Q: What does HSE06 ΔSCF on r2SCAN+rVV10 geometries give for a Sn atom (in C8H21N2Sn; bonded to 2 N and C, and to O of the surface) of the adsorbed product of the step O-H* + Sn(tBu)(NMe2)3 → O-Sn(tBu)(NMe2)2* + HNMe2 on (101) face of alpha-cristobalite SiO2 carrying 4.9 hydroxyls per square nanometre as single silanols (θ = 0.61 nm⁻²) (remark: not checked against measurements; the product may have lower forms)?
A: The core-level Sn 3d5/2 binding-energy shift (relative to Sn bonded to 3 N and C in gaseous Sn(tBu)(NMe2)3) is 1.28 eV.